Computed values

1. wurtzite GaN (No. 186), complex formed by a nitrogen vacancy and nitrogen-site arsenic, spin magnetic moments of 1 and 0 μB in charge states +2 and +1, respectively: r²SCAN (remark: one charge is never the lowest (negative U); one charge would lose its carrier to a band; such values missed their lab check) energy of the effective phonon mode at charge +2, 1D configuration coordinate for the +2/+1 transition 19 meV, relaxation energy in charge state +1, from the equilibrium geometry of charge state +2 0.68 eV, Huang–Rhys factor for lattice relaxation after the charge-state change +2 → +1, evaluated in charge state +1 24, energy of the effective phonon mode at charge +1, 1D configuration coordinate for the +2/+1 transition 24 meV, emission FWHM at 0 K for electron capture in charge state +2 0.38 eV